With r2SCAN, we obtain for K2BeSnTe4 (I-42m) a magnetic moment of 0.00 Bohr magnetons per atom. With Boltzmann equation in the hybrid HSE06, with Ga's mass set to 50.9, we obtain for GaAlO3 (R-3) (temperature: 300, mass of: Ga, mass: 50.9) a HSE06 Boltzmann-transport mean phonon thermal conductivity at room temperature with mass substitution on one element of 17.79 W/mK, a largest principal value of the HSE06 BTE lattice thermal conductivity tensor at room temperature after mass substitution on one element of 19.32 W/mK, a smallest principal value of the HSE06 BTE lattice thermal conductivity tensor at room temperature with the mass of one element artificially altered of 17.03 W/mK, a κL,max/κL,min at room temperature (HSE06 phonon BTE, mass of one element altered) of 1.13, an average isotopically pure lattice thermal conductivity at room temperature (BTE, HSE06, atomic mass of one element changed) of 17.90 W/mK and a mean frequency-normalised phonon broadening at room temperature from HSE06 Boltzmann transport with one element's atomic mass artificially changed of 1.21 %. Calculations on triclinic W2CuGdO8 (P-1) with r2SCAN+U (remark: the magnetic order is undecided) yield a magnetic moment of 0.58 Bohr magnetons per atom. Calculations on the tetragonal SnIn2ZnSr (100) surface (I4mm) with r2SCAN yield an E_vac − EF of 3.81 eV. Calculations on the tetragonal ordered AlAs0.5P0.5 (112) surface (P-4m2) with r2SCAN yield a surface energy γ of 0.94 J m⁻². Calculations on the (001) surface of Li2SnS3 (Cc) with r2SCAN+rVV10 yield a surface energy γ of 0.53 J m⁻². With PBEsol, for the best-conducting or the mean polarisation, we obtain for tetragonal Mo7Zr (P4/mmm) (wavelength: 633, thickness: 10) a lowest plasmon energy (best-conducting or mean polarization) of 10.76 eV. With HSE06, we obtain for cubic Sc2CdO4 (Fd-3m) a calculated Eg of 4.50 eV.